Calculated properties

crystal; symmetry; case; theory; remark; m_e* [mₑ]
indium(III) bromide; C2/m, no. 12; -; PBE+D3(BJ); -; 0.37
PbSiCS; R3m; -; PBEsol+D3; -; 0.26
Bi2SnGeO7; Imma; -; DFT (PBE); -; 0.63
CdMgZn2Te4; Pm, no. 6; -; rev-vdW-DF2; -; 0.10
alpha-germanium monosulfide; -; isolated sheet, 1-layer; rVV10; doubtful; 0.27
PbSi3GeC5; R3m; -; r2SCAN+rVV10; -; 0.33
scandium tantalate; Pc, no. 7; -; DFT-LDA; -; 1.22
MgCd2Cl6; P-31m, no. 162; isolated sheet, 2 monolayers; WC+SOC; -; 0.42
TlGaSeTe; P3m1, no. 156; isolated sheet, 2 monolayers; PBE+D3(BJ); -; 0.11
Rb3AgCr2O8; P-3m1, no. 164; -; DFT (PBE); doubtful; 7.67
In6P4SbAs; Cm, no. 8; -; r2SCAN meta-GGA; -; 0.04
In5GaTe2Se4; Cm, no. 8; isolated sheet, 2 monolayers; PBE+D3(BJ); -; 0.14